Calculated properties

the gas-phase dissociative electron attachment e⁻ + SiCl(NH2)3 → Si(NH2)3⁻ + Cl / ωB97M-V//ωB97X-D3(BJ) (remark: not checked against measurements) / 0 K thermochemical threshold energy 4.39 eV
α-cristobalite SiO2(101) at a coverage of 4.9 NH2 nm⁻², band of the N-C stretch of CH3 bonded to N (mixed with the C-C stretch of CH3 bonded to C; the lower in wavenumber of 2 such; one mode per cell) at the reacting site after the step N-H* + Hf(NEtMe)4 → N-Hf(NEtMe)3* + HNEtMe, 1.6 nm² cell / rev-vdW-DF2 (remark: such values missed their lab check in r2SCAN+rVV10; one of several forms of this termination; the product may have lower forms) / band position (harmonic approximation) 964 1/cm
vapor-phase conversion of AlF3 and SiCl4 into AlClF2 and SiCl3F by exchange of ligands / CCSD(T)//ωB97X-D3(BJ) (remark: not checked against measurements) / enthalpy of activation at 298 K (singlet pathway, from separated reactants) 13.6 kJ mol⁻¹
a-InGaZnO4 (low density, 4.75 g/cc), Zn atom (bonded to 4 O; 3.43 Å from the defect) at interstitial H (charge -1; as H on metal; nearest metals Ga at 1.6 Å, Zn at 2.1 Å, Ga at 3.2 Å, Zn at 3.4 Å and In at 3.7 Å) / HSE06 on r2SCAN geometries (remark: such values missed their lab check; a learned potential made the glass; usually not the lowest form at this charge; the sign means little, as η is near 1) / ⁶⁷Zn NMR quadrupolar coupling parameter C_Q 19.8 MHz
zinc-blende GeSi in F-43m, Hf on Ge's site / r²SCAN / Q_Bader(Hf), q = 0 1.43 e
ZrGe2 (zirconium germanide) in Cmcm, r2SCAN structure, axes c < a < b / GGA-PBEsol / areal ballistic conductance for transport normal to the (111) plane 0.336 ×10¹⁵ S/m²
gas-phase reaction InBr2 → InBr + Br / a collision-limit estimate on ωB97M(2)//PBE0-D3(BJ) (remark: not checked against measurements) / log₁₀ of the upper-bound high-pressure-limit rate coefficient in s⁻¹ at 200 °C -0.2 / log₁₀ of the upper-bound high-pressure-limit rate coefficient in s⁻¹ at 300 °C 2.5 / log₁₀ of the upper-bound high-pressure-limit rate coefficient in s⁻¹ at 400 °C 4.3
wurtzite GaN in P6_3mc, W interstitial (W_{i}), net spin 0 μB at charge +6 and 1 μB at charge +5, in a metastable form at charge +5 / HSE (remark: the same atoms are lower as another defect; an unsure charge correction) / transition level (5+/6+) above Ev 0.32 eV / transition level (5+/6+) below Ec 2.90 eV